Zr3RuIr2 in Cmmm was studied in r2SCAN, where its average interband dielectric loss factor ε″ over the 800–2500 nm band equals 25.

ordered Hf0.5Zr1.5Cu in P4/mmm was studied in r2SCAN, where its ρλ figure of merit along the worst transport axis equals 20.3 ×10⁻¹⁶ Ω m² and its transport spin polarization P_t equals -12 %.